DFT results

| formula | symmetry | system | functional | remark | result | expt. |
|---|---|---|---|---|---|---|
| bare NiSi(010), in the setting Pnma, whose b is the shortest axis | - | surface Ni atom (bonded to 4 Si, and to Ga of the adsorbate; 0.1 Å below the adsorbate-free surface's top heavy atom) beside reacted GaMe3 (split into CH3Ga (on Ni and Si) and 2 × CH3 (on Si)), coverage 0.89 per nm² | PBEsol ΔSCF on r2SCAN+rVV10 geometries | its lab check passed, but had no case like this; the thin slab distorts; the surface is metastable, as it has a lower form; its calibration, in a metal, may not carry over; other products may be lower | Ni 2p3/2 core-electron binding energy (CEBE) from E$_F$ on a scale anchored to one measured line 853.12 eV | - |
| gaseous NiCl2⁺ | - | doublet, cation of: nickel dichloride | r2SCAN-D4//ωB97X-D3(BJ) | a ground state's spin is unsure | change in electronic energy from doublet to quartet -0.57 eV | - |
| the gas-phase dissociation Ta(OMe)2⁻ → Ta(OMe) + OCH3⁻ | - | - | ωB97M-V//ωB97X-D3(BJ) | not checked against measurements; a ground state's spin is unsure | energy of dissociation at 0 K 4.25 eV | - |
| RuAl | Pm$\bar{3}$m | Ru-site W at the (110) generalized stacking fault, at the energy maximum along the [001] slip path, | RPBE on r2SCAN geometries | not checked against measurements; the straight path's top, though a path that relaxes sideways is lower | segregation energy at the site closest to the fault plane (negative = bound) -0.085 eV; minimum segregation energy among sites near the fault, negative if attractive -0.074 eV | - |
| ZnTe | F$\bar{4}$3m | lithium incorporated on the zinc sublattice | HSE06 + a hydrogenic model with r2SCAN's band mass | spin-orbit coupling matters here, and is left out; not checked against measurements | (1-/0) thermodynamic transition level above the valence band edge 0.07 eV; (1-/0) thermodynamic transition level below the conduction band edge 2.25 eV | ZnTe (F-43m): defect level above the valence band 60.5 meV, or 0.0605 eV (for Li, acceptor) |
| In-Zn-O in the amorphous phase (In:Zn at. ratio 2:1) | - | In atom (bonded to 5 O; 2.61 Å from the defect) at an O vacancy holding one H (charge +1; as H on metal; the missing O was bonded to 4 In; nearest metals In at 2.1 Å, In at 2.2 Å, In at 2.6 Å, In at 3.0 Å and In at 3.5 Å) | r2SCAN | not checked against measurements; a learned potential made the glass; without the cell's charged background, about 0.2 eV higher per unit of positive charge; with the core hole its sign may differ | initial-state indium 1s core-electron binding energy minus its mean value in the film without defects 0.32 eV; In 1s binding energy shift in the initial-state approximation, relative to the same atom without the defect 0.36 eV | - |
| Langmuir–Hinshelwood step IrCl₃* + BH₂* → IrCl₂* + BH₂Cl* on Ir(111) | - | - | harmonic transition-state theory on r2SCAN+rVV10//rev-vdW-DF2 | the same calculation in rev-vdW-DF2 missed its lab check on barriers; a bond is so stretched that an adsorbate may be little more than its pieces; only an estimate, as no saddle converged; further bonds break past the saddle | log10 k$_b$ (s⁻¹ per site, unit coverages) at 300 °C 6.7 | - |
| H$_3$PO$_4$-facilitated water attack on cluster-modeled SiO$_2$ (Si(OH)$_3$-OSi(OH)F$_2$) with Si-O bond rupture in an aqueous medium | - | 3 additional explicit water molecules, 1 M etchant, associative mechanism | r2SCAN-D4/SMD//B3LYP-D4 | this method missed its lab check | activation free energy at 25 °C (largest rise from the reactants or any earlier minimum) 72.7 kJ mol⁻¹; log10 of the Eyring rate constant per bond (s⁻¹) at 25 °C and 1 M etchant 0.1 | - |
| vapor-phase oxidative addition reaction between Ir(acac)(CO)$_2$ and HCl yielding IrH(acac)Cl(CO)$_2$ | - | acac: acetylacetonate | ωB97M-V//ωB97X-D3(BJ) | this method missed its lab check on transition metals' reaction enthalpies | ΔH$_r$(T = 298 K) -44.0 kJ mol⁻¹; reaction free energy ΔG at 100 °C and 1 bar 8.4 kJ mol⁻¹; reaction free energy ΔG at 200 °C and 1 bar 22.9 kJ mol⁻¹; reaction free energy ΔG at 300 °C and 1 bar 37.3 kJ mol⁻¹; reaction free energy ΔG at 400 °C and 1 bar 51.7 kJ mol⁻¹ | - |
| α-cristobalite SiO$_2$(101) slab terminated by 4.9 single Si–OH groups per nm² of surface | - | etch step (*O)3Si(CH3) + H(g) → (*O)3Si(CH2•) + H2(g) (H• taking H), A$_{cell}$ = 1.63 nm² | r2SCAN+rVV10 | this method missed its lab check on barriers; semilocal DFT tends to lower or remove radicals' barriers | E$_a$ (from the adsorbed state) 0.29 eV; transition-state energy relative to the separated reactants 0.20 eV; transition-state energy relative to the adsorbed products 0.37 eV; largest forward energy span between any two states of the reaction profile, including desorption 0.29 eV | - |
| InGaZnO$_4$ | P2/m | vacancy on the gallium sublattice adjacent to tungsten incorporated on the indium sublattice, Ga and Zn ordered in rows, charge +1, spin 1/2, on the In site with 6 O at a mean 2.19 Å, about C1 symmetry, nucleus: Zn with 4 O at 1.95 to 2.00 Å, 1.96 Å from the atom with the most spin | r2SCAN on HSE06 geometries | not fully relaxed | ⁶⁷Zn quadrupolar coupling constant C$_Q$ -8.62 MHz; spin-up minus spin-down electron count in the atom's Voronoi cell 0.019 electrons | - |
| In-Ga-Zn oxide (amorphous, 2:1:2 metal atomic ratio) | - | O atom (bonded to 2 Ga and 1 Zn; 2.93 Å from the defect) at interstitial H (charge -1; as a hydroxyl; nearest metals Zn at 2.3 Å, Ga at 2.5 Å, Ga at 2.5 Å, Zn at 2.6 Å and Zn at 2.8 Å) | r2SCAN | not checked against measurements; a learned potential made the glass; metals trap two of the electrons, and in HSE06 such forms are almost never as stable as charge +1; without the cell's charged background, about 0.2 eV higher per unit of positive charge; with the core hole its sign may differ | initial-state oxygen 1s core-electron binding energy minus its mean value in the film without defects -0.03 eV; O 1s binding energy shift in the initial-state approximation, relative to the same atom without the defect 0.14 eV | - |
| formation of [WO$_3$(C$_2$H$_4$NO$_2$)(OH)]²⁻ from [WO$_4$]²⁻ and C$_2$H$_5$NO$_2$ in aqueous solution | - | ligand, in any protonation state: glycinate | ωB97M-V/SMD//B3LYP-D4 with 12 explicit outer waters | not checked against measurements, and ωB97M-V/SMD's mean absolute error on binding constants is 1.8 log units | log K$_{eq}$ at 25 °C -0.2; standard reaction Gibbs energy at 25 °C 1.4 kJ mol⁻¹ | - |
| lone Cl$_2$ molecule on substrate-free graphene with a C6 ring vacancy whose 6 perimeter carbon sites are occupied by nitrogen | - | physisorbed | r2SCAN+rVV10 | - | distance between the center of mass and the sheet midplane 2.37 angstrom; lateral dist. from CoM to defect center 0.29 angstrom; acute angle between the molecule's axis and the sheet's normal 48 degrees; Bader charge of the molecule -0.04 e; d$_{min}$(Cl_mol–N_sheet) 2.90 angstrom; Cl-Cl bond length in the molecule 2.002 Å | - |
| In-Ga-Zn oxide (amorphous, 4:2:3 metal atomic ratio) | - | O atom (bonded to 2 In and 1 Ga; 3.27 Å from the defect) at an O vacancy (charge 0; the missing O was bonded to 2 In and 1 Ga; nearest metals Ga at 1.4 Å, In at 1.8 Å, In at 2.3 Å, Zn at 2.7 Å and Zn at 3.4 Å) | LAK on r2SCAN geometries | such values missed their lab check; a learned potential made the glass | nuclear quadrupole coupling constant C_Q of ¹⁷O 4.94 MHz | - |
| W(110) (clean surface) | - | tetrakis(dimethylamido)zirconium adsorbed on a full inhibitor layer of (dimethylamino)trimethylsilane (bound by SiMe3(NMe2) → SiC5H14N* + ½ H2; 2.0 per nm²), less one molecule per cell,, in-plane cell area 1.48 nm² | rev-vdW-DF2//r2SCAN+rVV10 | not checked against measurements | energy change on adsorption of the intact molecule (negative if bound) -1.80 eV | - |
| substrate-free ZrO$_2$ film with a thickness of 8 cation layers, cut parallel to the (001) plane of the polar Pca21 crystal | - | polarization along c, 1 OH⁻ adsorbed on the positive surface and 1 H⁺ on the negative surface per 27 Å² cell | r2SCAN+rVV10 | not checked against measurements; sensitive to the arrangement of H; the k-mesh can miss a band edge | ionisation energy of the positively polarised face 6.57 eV; VBM depth below the vacuum level of the negative polar face 6.44 eV; electron affinity χ of the positively poled surface 2.79 eV; χ (P⁻ surface) 2.66 eV; theoretical band gap E$_g$ (counting any surface states) 3.78 eV | - |
| In-Ga-Zn oxide (amorphous, 3:1:2 metal atomic ratio) | - | In atom (with a share of the trapped electrons; neighbours O at 2.13, 2.13, 2.22, 2.52 and 2.63 Å; nearest metal In at 3.15 Å; 1.77 Å from the defect) at an O vacancy (charge 0; the missing O was bonded to 3 In; nearest metals In at 1.8 Å, In at 1.8 Å, In at 2.1 Å, Ga at 3.6 Å and Zn at 3.7 Å) | r2SCAN | such values missed their lab check, which had only other elements; a learned potential made the glass | nuclear quadrupole interaction constant C_Q(¹¹⁵In) 177 MHz; quadrupole asymmetry parameter η 0.68 | - |
| N-site-doped GaN (P63mc, [Si]/([Si]+[N]) = 2.78%, N_Si = 1.2×10²¹ cm⁻³) | - | neutral dopants on a regular lattice, r2SCAN cell of the dopant-free crystal, SOC off | TASK on r2SCAN geometries | not checked against measurements; the valence band edge is ill-defined | theoretical mean energy of the lowest majority-spin impurity band in the gap (above the valence band edge) 0.42 eV; theoretical bottom of the lowest majority-spin impurity band in the gap (above the valence band edge) 0.18 eV; theoretical top of the lowest majority-spin impurity band in the gap (above the valence band edge) 0.63 eV; filling fraction of the lowest in-gap impurity band in the majority spin channel 100 %; share on Si of the lowest majority-spin impurity band in the gap 23 %; share on Si's neighbors of the lowest majority-spin impurity band in the gap 28 % | - |
| gas-phase reaction BiH2(iPr) → BiH2 + iPr | - | - | a collision-limit estimate on ωB97M(2)//PBE0-D3(BJ) | not checked against measurements | log10 of an upper bound on the high-pressure rate constant in s⁻¹ at 200 °C -1.7; log10 of an upper bound on the high-pressure rate constant in s⁻¹ at 300 °C 1.9; log10 of an upper bound on the high-pressure rate constant in s⁻¹ at 400 °C 4.3 | - |
| free-standing (001) slab of tetragonal (P42/nmc) Hf$_{0.5}$Zr$_{0.5}$O$_2$ with 6 cation layers | - | alternating Hf/Zr planes, NH replacing O at a coverage of 2 per 26 Å² per side, indexed to a 3.6 × 3.6 × 5.2 Å cell | r2SCAN+rVV10 | not checked against measurements; it may have no barrier to the lower form; only metastable | in-plane surface stress τ in the direction of the 5.06 Å cell vector (positive in tension) 0.38 N/m; in-plane surface stress normal to the 5.06 Å lattice vector (positive = tensile) 0.45 N/m; magnitude of the surface shear stress along the 5.06 Å cell edge 4.70 N/m | - |
| Si(111) with a full top-site Cl termination (one Cl per top Si atom) after adsorbing 3.5 Cl per nm² | - | reaction Cl(g) → Cl(surface), 1.15 nm² slab cell | r2SCAN+rVV10 | this method missed its lab check on metals; a rebuilt layer, which a real surface needn't reach | average reaction energy from zero to this coverage -2.13 eV | - |
| In-Ga-Zn oxide (amorphous, 5:1:3 metal atomic ratio) | - | O atom (bonded to 3 In and 1 Zn; 2.98 Å from the defect) at interstitial H (charge +1; as a hydroxyl; nearest metals In at 2.5 Å, In at 2.6 Å, In at 2.7 Å, In at 2.7 Å and In at 3.0 Å) | LAK on r2SCAN geometries | such values missed their lab check; a learned potential made the glass | nuclear quadrupole coupling constant C_Q of ¹⁷O -2.12 MHz | - |
| 3C-SiC | - | vacancy on the silicon sublattice, energetically preferred configuration in each charge state | DD-r2SCAN | the same atoms are lower as another defect; not checked against measurements | defect relaxation volume in charge state +1 at E$_F$ = E$_{VBM}$ 3.4 Å^3; relaxation volume for q = +1, E$_F$ at the CBM 3.1 Å^3; lower bound over defect orientations of the formation energy change per unit tensile biaxial strain in the (001) plane, charge +1, Fermi level at VBM -73 meV/%; biaxial strain coefficient of the defect formation energy ((001) plane, tensile positive), highest value over all orientations, charge state +1, Fermi energy at the valence-band edge -65 meV/%; strain sensitivity of the defect formation energy under [110] uniaxial tensile stress, signed minimum over orientations (q = +1, Fermi level at VBM) -65 meV/%; max. dE_f/dε over orientations (uniaxial stress ∥ [110], tensile ε > 0, q = +1, E$_F$ = E$_{VBM}$) -13 meV/% | - |
| H$_2$O$_2$-induced oxidation in water of the Ge–Si linkage in a Ge(GeH$_3$)(SiH$_3$)(OH)–SiH$_3$ cluster representing SiGe | - | with 3 more explicit water molecules and 1 mol dm⁻³ etchant, oxidation in more than one step, not the most favourable route found | LC-ωPBE-D3(BJ)/SMD//B3LYP-D4 | this method missed its lab check; rough, as a constrained structure stands in for a saddle; ωB97M-V's barriers for Ge and SiGe are far above those from measured etch rates | activation free energy at 25 °C (largest rise from the reactants or any earlier minimum) 115.6 kJ mol⁻¹ | - |
| γ-Nb$_4$N$_3$ | I4/mmm | after r2SCAN structural relaxation | r2SCAN | - | average carrier speed at the Fermi level 6.58 ×10⁵ m/s | - |
| InGaZnO4 (R3m) with Hf on 6.25% of the Ga sites (7.7×10²⁰ cm⁻³) | - | crystal with Ga and Zn in separate layers, periodic array of neutral dopants, at the undoped r2SCAN lattice, no spin-orbit coupling | TASK on r2SCAN geometries | the same calculation in HSE06 missed its lab check | theoretical E$_g$(doped) − E$_g$(undoped), taken between host-like band edges 0.024 eV | - |
| the reaction CH3CHOH* → CH3CHO* + H* on Cu(111) | - | - | harmonic transition-state theory on r2SCAN+rVV10//rev-vdW-DF2 | the same calculation in rev-vdW-DF2 missed its lab check on barriers | log10 k$_{fwd}$ (s⁻¹) at 200 °C 7.5; log10 k$_{fwd}$ (s⁻¹) at 300 °C 8.8; log10 k$_{fwd}$ (s⁻¹) at 400 °C 9.7; log10 k$_b$ (s⁻¹ per site, unit coverages) at 300 °C 3.4 | - |
| TiB$_2$ | P6/mmm | - | r2SCAN | - | formation energy per atom -1.12 eV per atom | formation enthalpy -324.1 kJ/mol (hexagonal) |
| LiPt | P-6m2 | (10-11) top surface, current along [-12-10], single crystal with fully diffuse surfaces | r2SCAN + a Boltzmann size-effect model | not checked against measurements; its bulk resistivity comes from a calculation that missed its lab check | thin-film resistivity at 295 K and 5 nm thickness 7.71 μΩ-cm; thin-film resistivity at 295 K and 10 nm thickness 5.82 μΩ-cm; thin-film resistivity at 295 K and 20 nm thickness 4.69 μΩ-cm | - |
| α-Al$_2$O$_3$ | - | nitrogen incorporated on the oxygen sublattice adjacent to nitrogen incorporated on the oxygen sublattice, charge 0, C1 symmetry, local vibrational mode: the only one, shared by the defect's N and N | r2SCAN | may lie within the host's longitudinal optical band | modal KE fraction on the other defect N 0.47; modal KE fraction (Al neighbour, 1.81 Å from defect N) 0.20; KE(N)/KE(mode) for one of the defect's two N atoms 0.11; angle of the mode eigenvector to the crystallographic c axis at the second of the defect's two nitrogen atoms 65 ° | - |
| InAs | F$\bar{4}$3m | As-site Te at the (111) ISF, net charge +1 e | r2SCAN (VASP) | - | Bader charge of Te at the site nearest the fault plane -0.6 e; d$_{min}$(Te–In) at the site closest to the fault plane 2.902 angstrom; off-site shift Δr(Te) at the site closest to the fault 0.01 angstrom; Bader charge of Te far from the fault -0.6 e; distance from Te to its nearest In neighbor in the bulk-like region far from the fault 2.899 angstrom; off-site shift Δr(Te) at a site remote from the fault 0.00 angstrom | - |